Calculated properties

La2Sb2Te3 (R-3m) by r2SCAN+rVV10 (remark: doubtful) => average volume per atom 32.7 A^3/atom
ordered Ni3Si0.5Ge0.5 (P4/mmm), -2% [100] uniaxial strain by GGA-PBEsol => average volume per atom 10.6 A^3/atom
PrAg2Ga2 (I4/mmm) by PET-OMat-S (machine-learned potential) => average volume per atom 21.1 A^3/atom
ScIrCoGe (F-43m) by PET-OMat-S (machine-learned potential) => average volume per atom 14.6 A^3/atom